Calculations on orthorhombic Sr<sub>2</sub>Al<sub>2</sub>O<sub>5</sub> (Ima2, #46) with r2SCAN meta-GGA yield a square of the largest thickness-shear coupling factor k of 6.8 %, a maximum effective transverse piezoelectric stress constant of a clamped thin film of 1.23 C/m² and a largest energy harvesting figure of merit e<sub>31</sub>,f²/ε of 9.0 GPa.

Calculations on hexagonal SrGaSbO (P6<sub>3</sub>mc, #186) with r2SCAN meta-GGA yield a square of the largest thickness-shear coupling factor k of 4.8 %, a maximum effective transverse piezoelectric stress constant of a clamped thin film of 0.33 C/m² and a largest energy harvesting figure of merit e<sub>31</sub>,f²/ε of 0.93 GPa.

With r2SCAN meta-GGA, we obtain for SiBPN4 (R3) a square of the largest thickness-shear coupling factor k of 0.3 %, a maximum effective transverse piezoelectric stress constant of a clamped thin film of 0.24 C/m² and a largest energy harvesting figure of merit e<sub>31</sub>,f²/ε of 1.0 GPa.

Calculations on monoclinic CuAlTeS (Cc, #9) with r2SCAN meta-GGA yield a square of the largest thickness-shear coupling factor k of 0.3 %, a maximum effective transverse piezoelectric stress constant of a clamped thin film of 0.10 C/m² and a largest energy harvesting figure of merit e<sub>31</sub>,f²/ε of 0.1 GPa.

With PBEsol+U, we obtain for monoclinic CuV<sub>5</sub>O<sub>12</sub> (C2, #5) a square of the largest thickness-shear coupling factor k of 2.8 %, a maximum effective transverse piezoelectric stress constant of a clamped thin film of 0.40 C/m² and a largest energy harvesting figure of merit e<sub>31</sub>,f²/ε of 1.2 GPa.

With r2SCAN meta-GGA, we obtain for Aurivillius-phase SrBi2Ta2O9 (Cmc21) a square of the largest thickness-shear coupling factor k of 25.7 %, a maximum effective transverse piezoelectric stress constant of a clamped thin film of 2.22 C/m² and a largest energy harvesting figure of merit e<sub>31</sub>,f²/ε of 6.6 GPa.

With r2SCAN meta-GGA, we obtain for rhombohedral Sc<sub>2</sub>Zr<sub>5</sub>O<sub>13</sub> (R3, #146) a square of the largest thickness-shear coupling factor k of 0.2 %, a maximum effective transverse piezoelectric stress constant of a clamped thin film of 0.24 C/m² and a largest energy harvesting figure of merit e<sub>31</sub>,f²/ε of 0.21 GPa.

Calculations on triclinic MgSc<sub>2</sub>VO<sub>6</sub> (P1, #1) with r²SCAN+U and HSE06 yield a square of the largest thickness-shear coupling factor k of 3.4 %, a maximum effective transverse piezoelectric stress constant of a clamped thin film of 0.82 C/m² and a largest energy harvesting figure of merit e<sub>31</sub>,f²/ε of 3.6 GPa.